Within HSEsol+SOC, SnIn₂F₄ (space group I4/mmm) (using the In₂PbF₄ cell parameters) (remark: doubtful: a control may not isolate what it is meant to, or may not be quite as described) is found to have a computed band-gap energy of 1.80 eV. Within vdW-DF-cx, AgAcOTe (space group P4/nmm) is found to have a softest optical mode frequency at q = 0 (negative if unstable) of 51.41 cm^-1. Within r²SCAN, GaCdCuS₃ (space group Cm) is found to have an a of 12.86 Å, a b of 3.848 Å, a c-axis lattice parameter of 5.546 Å, a mass density of 4.579 g/cc, an average nearest-neighbor distance of 2.314 Å and a conventional unit-cell parameter β of 115.4 degrees. Ni₂RhNb (space group P4/mmm) was studied in SevenNet-l3i5 (machine-learned potential), where its C44 equals 84.29 GPa, its ν (Hill average) equals 0.379, its longitudinal sound velocity vl (polycrystalline) equals 5.661 km s⁻¹, its S-wave velocity of the polycrystalline material equals 2.501 km s⁻¹ and its Debye temperature from elastic constants equals 353.3 K. Al₃Ga₂O₈ (space group C2/m) (+1% biaxial strain parallel to (010)) was studied in GGA-PBEsol, where its electronic density of states near the Fermi level (within about 0.4 eV) equals 0.399 states/eV per atom, its E(ε) − E(0) equals 2.164 meV atom⁻¹ and its average in-plane stress (tensile positive) equals 3.367 GPa. Within r²SCAN, InAl2P2Sb (space group Cm) (+2.4% uniaxial strain along [100]) is found to have an a of 13.92 Å, a b of 4.120 Å, a c-axis lattice parameter of 5.826 Å, a mass density of 3.879 g/cc, an average nearest-neighbor distance of 2.462 Å and a distance from antimony to the closest atom in its first coordination shell of 2.627 Å. Within GGA-PBEsol, MoPt2 (space group Immm) (-1% uniaxial strain along [100]) (remark: without LO-TO splitting) is found to have a highest phonon wavenumber at q = 0 (without LO–TO splitting) of 187 cm^-1. Within LDA, Pt4Pd (space group R-3m) is found to have a volume of 14.5 A^3/atom. Ti₃S (space group Cmcm) was studied in r²SCAN, where its E_f equals -0.94 eV per atom. AuAsS₂ (space group P-1) was studied in OFR2, where its CBM effective mass equals 0.40 m₀. α-TeO₂ (ε_[100] = +2.4%, uniaxial) was studied in r²SCAN, where its total (electronic + ionic) dielectric constant equals 21.3. Experimentally, unstrained TeO2 (P41212) has a static permittivity of 23.4 (single crystal, 298 K). Au₂SbTe (space group P-6m2) was studied in GGA-PBEsol, where its E_f equals 0.00 eV per atom. Within mTASK, AlGa₂Tl₂N₅ (space group R3m) is found to have a computed band-gap energy of 0.00 eV. Al₄CuAg₂Ir (space group P3m1) (+1.6% uniaxial deformation along [11-20], cell otherwise fixed) was studied in PET-MAD-S 1.6 (machine-learned potential), where its E(ε) − E(0) equals 2.521 meV atom⁻¹ and its axial stress under uniaxial loading (tensile positive) equals 3.120 GPa. ordered Mg₀.₇₅Cd₀.₂₅O (space group Pmmm) (+1.5% uniaxial deformation along [100], cell otherwise fixed) was studied in LDA, where its computed band-gap energy equals 1.75 eV. Within BEEF-vdW, Ir₃Fe (space group P4/mmm) is found to have a net spin moment of 0.00 μB per atom. HfSeTe (space group P3m1) (under an applied pressure of 4.5 GPa) was studied in r2SCAN+rVV10 (remark: without LO-TO splitting), where its highest phonon wavenumber at q = 0 (without LO–TO splitting) equals 217 cm^-1. CuNiRuTa (space group Pmmm) was studied in r2SCAN+rVV10, where its electronic density of states near the Fermi level (within about 0.2 eV) equals 0.222 states/eV per atom and its average Fermi velocity equals 3.847 10⁵ m/s. Ba2NiAuAs2 (space group P-6m2) was studied in optB86b-vdW, where its electronic density of states near the Fermi level (within about 0.2 eV) equals 0.603 states/eV per atom. Al₃Si (space group Pm-3m) was studied in r²SCAN, where its direction-averaged Drude plasma frequency equals 12.19 eV and its ⟨ρλ⟩ (orientational average) equals 5.049 10⁻¹⁶ Ω m². Within LDA, MoLi₃Se₃F₃ (space group R3) (remark: doubtful: it includes the strain energy of another functional's geometry) is found to have an E_f of -1.69 eV per atom. Within optB88-vdW, GaIn₂Ag (space group Cm) (using the AgIn₂Sn cell parameters) is found to have an electronic density of states near the Fermi level (within about 0.2 eV) of 0.408 states/eV per atom and an average Fermi velocity of 9.554 10⁵ m/s. Al4P2AsSb (space group P3m1) was studied in M11-L, where its CBM effective mass equals 0.39 m₀. Ag2CuRu (space group I-4m2) was studied in r²SCAN, where its mass density equals 10.36 g/cc, its average nearest-neighbor distance equals 2.740 Å, its a equals 4.088 Å, its c-axis lattice parameter equals 7.297 Å and its avg. NN distance at the Ru site (12 neighbors) equals 2.790 Å. Within DD-r2SCANH, Al₃Ga₄PAs₆ (space group R3m) (ε_[0001] = +3%, uniaxial) is found to have a computed band-gap energy of 1.68 eV. MgCdZnSe3 (space group Imm2) was studied in r²SCAN, where its mass density equals 4.697 g/cc, its average nearest-neighbor distance equals 2.534 Å, its a equals 4.167 Å, its b equals 4.173 Å, its c-axis lattice parameter equals 17.85 Å and its avg. NN distance at the Se site (4 neighbors) equals 2.563 Å. PdScP (space group F-43m) was studied in GGA-PBEsol (remark: doubtful), where its total (electronic + ionic) dielectric constant equals 18.8. Within PET-OMat-S (machine-learned potential), RhCsSe₂ (space group R-3m) is found to have a volume of 26.1 A^3/atom. Al₅Ti (space group C2/m) was studied in HSE, where its E_f equals -0.15 eV per atom. Within GGA-PBEsol, AlSiCN (space group P3m1) (+1.5% biaxial strain parallel to (11-20)) is found to have an E(ε) − E(0) of 6.717 meV atom⁻¹ and an average in-plane stress (tensile positive) of 6.888 GPa. TlLa₂RbSe₄ (space group P-6m2) was studied in GGA-PBEsol, where its reciprocal of the direction-averaged inverse hole effective mass equals 0.952 m₀, its VRH shear modulus G equals 18.91 GPa, its polycrystalline Young's modulus (Hill) equals 48.48 GPa, its C11 equals 63.72 GPa and its C12 equals 25.97 GPa. Within HSE06+D3(BJ), Sn₂TiS₆ (space group P-31m) is found to have an E_f of -0.86 eV per atom.